| crystal | system | functional | remark | result |
|---|---|---|---|---|
| amorphous SiO2 with 4.1 OH per nm² | C atom (in a molecule with no bond to the surface; bonded to O and Co; one of 6 alike) of intact adsorbed dicobalt hexacarbonyl tert-butylacetylene, coverage 0.69 per nm² | PBEsol ΔSCF on r2SCAN+rVV10 geometries | not checked against measurements; one small patch, and a learned potential made the glass; the surface is metastable, as it has a lower form; less sure, as electrons probably drifted into a level that the hole pulls down | core-level C 1s binding-energy shift (relative to C bonded to O and Co in gaseous CCTBA) -0.52 eV |
| fluorinated m-HfO2(-111) slab with 18.3 F atoms per nm² of surface | C atom (bonded to O and 2 C; one of 2 alike) of intact adsorbed hexafluoroacetylacetone (enol), coverage = 0.76/nm2 | PBEsol ΔSCF on r2SCAN+rVV10 geometries | not checked against measurements; the surface is metastable, as it has a lower form; a bond of the surface opens | core-level C 1s binding-energy shift (relative to C bonded to O and 2 C in gaseous Hhfac, 1.31, 1.36 and 1.52 Å from its heavy neighbours) 0.00 eV |
| bare α-Al2O3(0001) | C atom (bonded to H, 2 C and Mg; C-C 1.40 to 1.45 Å, C-Mg 2.50 Å) of intact adsorbed MgCp2, coverage 0.73 per nm² | r2SCAN ΔSCF on r2SCAN+rVV10 geometries | not checked against measurements; partly dissociated, with a bond stretched by over 18% | core-level C 1s binding-energy shift (relative to C bonded to H, 2 C and Mg in gaseous MgCp2) -1.16 eV; initial-state part of the C 1s shift (relative to C bonded to H, 2 C and Mg in gaseous MgCp2) -0.16 eV; final-state (screening) part of the C 1s shift (relative to C bonded to H, 2 C and Mg in gaseous MgCp2) -1.00 eV |
| Ru(0001)-(2×2) with 0.25 ML of O in hcp sites | C atom (in CH3Ga; bonded to 3 H and Ga) of reacted GaMe3 (split into CH3Ga (on Ru) and 2 × CH3 (on Ru)), coverage = 0.99/nm2 | r2SCAN ΔSCF on r2SCAN+rVV10 geometries | not checked against measurements; other products may be lower | core-level C 1s binding-energy shift (relative to C bonded to 3 H and Ga in gaseous GaMe3, after adding the adsorbate-free surface's work function) -0.71 eV; initial-state part of the C 1s shift (relative to C bonded to 3 H and Ga in gaseous GaMe3, after adding the adsorbate-free surface's work function) 1.42 eV; final-state (screening) part of the C 1s shift (relative to C bonded to 3 H and Ga in gaseous GaMe3, after adding the adsorbate-free surface's work function) -2.13 eV |